First-principles data

rhombohedral strontium ruthenium molybdenum oxide (Sr₄Ru₂MoO₁₂) [R3̄]; r2SCAN; magnetization M: 0.00 Bohr magnetons per atom